Simulation summary

1. PdAg2F6 (P-31m, #162): r2SCAN + SOC valence-band spin splitting 0.00 meV, valence-band spin-splitting coefficient α 0.00 eV Å, spin splitting of the conduction band 0.00 meV, CB spin-splitting coefficient α 0.00 eV Å
2. PtPd3 (Cmmm, #65): r²SCAN mean imaginary dielectric constant ε₂ due to interband transitions at wavelengths of 800 to 2500 nm 47